Relaxed structures from a DFT study of the aqueous cleavage of the Ti-O bond of Ti(OH)F2-OTi(OH)3 (a cluster model of TiO2) by HF; 3 further explicit waters

They can include metastable forms and fragments. Learned potentials proposed many of the starting structures.

The reactants' complex (3 F, 11 H, 8 O and 2 Ti atoms, singlet), relaxed in B3LYP-D4 in a continuum of water:
24
pbc="F F F"
O -1.763 -3.203 1.311
Ti -0.737 -1.731 1.062
O 1.063 -2.14 0.987
O -0.94 -0.521 2.362
O -1.178 -0.944 -0.537
Ti -1.61 0.539 -1.425
O -0.762 2.049 -0.763
F -3.195 0.928 -0.598
F -2.424 0.216 -3.025
F 2.446 0.647 -1.592
O 2.38 0.194 0.713
O 0.376 1.715 1.67
O 0.12 0.445 -2.686
H -2.251 -3.413 2.125
H 1.414 -2.969 0.623
H -0.502 0.37 2.259
H -0.15 2.566 -1.311
H 2.415 0.433 -0.487
H 1.996 -0.719 0.821
H 1.71 0.806 1.126
H 0.49 2.538 2.169
H -0.074 1.953 0.818
H 0.148 -0.264 -3.348
H 1.028 0.504 -2.271

The products' complex (3 F, 11 H, 8 O and 2 Ti atoms, singlet), relaxed in B3LYP-D4 in a continuum of water:
24
pbc="F F F"
O 1.411 -0.901 1.92
Ti 0.374 -2.105 0.984
O 0.759 -1.896 -0.805
O 0.615 -3.813 1.515
O -1.345 -1.663 1.283
Ti -2.023 0.882 -1.474
O -1.773 0.893 0.29
F -1.59 2.439 -2.301
F -2.306 -0.794 -2.122
F -3.813 1.263 -1.523
O 0.464 1.613 1.465
O -0.026 0.419 -1.897
O 1.708 2.174 -0.92
H 2.382 -0.93 1.893
H 1.202 -2.554 -1.364
H 1.464 -4.235 1.73
H -0.942 1.234 0.754
H -1.659 -0.785 0.955
H 0.854 0.742 1.732
H 0.409 2.15 2.271
H 0.288 -0.459 -1.548
H 0.649 1.101 -1.607
H 1.341 2.14 -0.006
H 1.558 3.083 -1.224

An intermediate (3 F, 11 H, 8 O and 2 Ti atoms, singlet), relaxed in B3LYP-D4 in a continuum of water:
24
pbc="F F F"
O -1.196 1.085 -2.419
Ti 0.593 0.878 -1.99
O 1.627 1.969 -3.012
O 0.991 -0.848 -2.236
O 0.821 1.328 -0.239
Ti 0.451 0.999 1.49
O -0.096 0.451 3.622
F 1.302 2.455 2.204
F -1.238 1.731 1.588
F 1.807 -0.191 1.88
O 0.939 -2.652 -0.209
O -2.665 -0.356 -0.604
O -0.617 -0.773 1.036
H -1.561 1.952 -2.66
H 2.176 1.678 -3.758
H 1.015 -1.549 -1.533
H 0.648 0.258 4.215
H -0.652 1.089 4.097
H 1.795 -2.834 0.213
H 0.558 -3.523 -0.407
H -2.995 -1.157 -1.038
H -2.222 0.164 -1.318
H -0.071 -1.497 0.643
H -1.412 -0.657 0.436

An intermediate (3 F, 11 H, 8 O and 2 Ti atoms, singlet), relaxed in B3LYP-D4 in a continuum of water:
24
pbc="F F F"
O -0.878 1.933 -2.398
Ti -0.005 0.442 -1.783
O 0.625 -0.178 -3.39
O -1.457 -0.728 -1.507
O -0.011 0.969 0.097
Ti -0.241 0.482 1.751
O -0.796 -0.541 3.733
F 1.071 1.421 2.629
F -1.597 1.617 2.297
F 0.834 -1.089 1.673
O 1.928 1.555 -1.684
O 1.356 -1.165 -0.949
O -1.831 -0.832 1.084
H -1.414 2.486 -1.809
H -1.52 -1.538 -2.038
H 2.679 1.138 -2.136
H -0.092 -1.069 4.141
H -1.123 0.047 4.433
H 2.228 1.734 -0.778
H 1.407 -0.716 -3.581
H 1.235 -1.279 0.023
H 1.214 -2.039 -1.342
H -1.838 -1.73 1.451
H -1.772 -0.922 0.083

An intermediate (3 F, 11 H, 8 O and 2 Ti atoms, singlet), relaxed in B3LYP-D4 in a continuum of water:
24
pbc="F F F"
O 0.907 -1.569 1.869
Ti 1.548 -0.129 1.026
O 2.366 1.023 2.142
O 2.609 -0.706 -0.352
O 0.109 0.73 0.173
Ti -0.978 0.381 -1.659
O -1.861 1.91 -1.322
F -2.06 -0.784 -0.647
F -1.818 -0.079 -3.208
F 0.498 1.059 -2.541
O 0.293 -1.447 -1.768
O -1.115 2.938 1.116
O -0.785 -2.948 0.299
H 0.28 -2.185 1.4
H 2.431 0.951 3.109
H 3.342 -0.18 -0.714
H -1.762 2.455 -0.507
H -0.261 1.528 0.639
H 0.022 -2.167 -1.155
H 1.234 -1.268 -1.553
H -1.69 2.879 1.896
H -0.61 3.76 1.222
H -1.522 -2.325 0.131
H -1.177 -3.828 0.404

An intermediate (3 F, 11 H, 8 O and 2 Ti atoms, singlet), relaxed in B3LYP-D4 in a continuum of water:
24
pbc="F F F"
O 1.592 -0.146 -1.133
Ti 0.79 -0.608 1.132
O 0.746 -2.57 0.074
O 0.446 -1.248 2.605
O -1.042 -0.301 0.384
Ti -2.063 0.948 -0.911
O -0.576 2.428 -0.157
F -3.07 1.473 0.539
F -2.621 2.369 -1.934
F -0.75 0.508 -2.19
O 1.168 1.23 1.421
O -3.225 -0.333 -1.476
O 2.912 -1.095 1.239
H 0.793 0.126 -1.638
H -1.695 -0.808 0.894
H -0.044 -3.107 0.25
H 0.123 2.053 0.456
H 3.415 -1.06 0.408
H -0.097 2.909 -0.849
H 1.157 1.579 2.325
H 2.176 0.628 -1.142
H -4.08 -0.515 -1.052
H 0.814 -2.51 -0.893
H 3.133 -1.949 1.648

The products' complex (3 F, 11 H, 8 O and 2 Ti atoms, singlet), relaxed in B3LYP-D4 in a continuum of water:
24
pbc="F F F"
O -0.764 0.809 1.661
Ti -2.187 -0.254 1.046
O -2.197 -0.561 -0.811
O -2.951 -1.43 2.223
O -3.483 1.014 1.108
Ti 1.616 0.237 -1.682
O -0.102 0.492 -2.002
F 2.315 1.881 -2.112
F 1.441 -1.375 -0.733
F 2.148 -0.567 -3.233
O -0.598 -1.795 0.909
O 1.488 1.076 0.313
O 3.817 -0.103 -0.98
H -0.995 1.693 1.989
H -2.954 -0.201 -1.301
H -2.701 -2.364 2.301
H -0.909 0.076 -1.56
H -3.518 1.878 0.668
H -0.188 -2.014 1.761
H 0.151 -1.64 0.286
H 0.626 0.955 0.816
H 1.697 2.022 0.359
H 3.9 -0.538 -0.116
H 4.346 0.708 -0.911

The reactants' complex (3 F, 11 H, 8 O and 2 Ti atoms, singlet), relaxed in B3LYP-D4 in a continuum of water:
24
pbc="F F F"
O -0.443 -3.151 1.351
Ti -0.057 -1.391 1.625
O 1.834 -1.605 1.24
O -0.666 -1.304 3.347
O -1.059 -0.602 0.323
Ti -1.286 0.655 -0.955
O -0.206 1.966 -0.151
F -2.922 1.258 -0.399
F -1.955 -0.367 -2.351
F 2.721 -0.209 -0.463
O -1.391 2.206 -2.589
O 0.675 0.676 1.978
O 0.56 0.12 -1.966
H -0.377 -3.645 0.519
H 2.132 -2.517 1.094
H -0.691 -0.461 3.829
H 0.369 2.581 -0.631
H 2.349 -0.834 0.312
H -1.454 3.132 -2.306
H -2.098 2.078 -3.242
H 1.619 0.788 2.168
H 0.461 1.274 1.205
H 0.501 -0.676 -2.517
H 1.382 0.029 -1.421
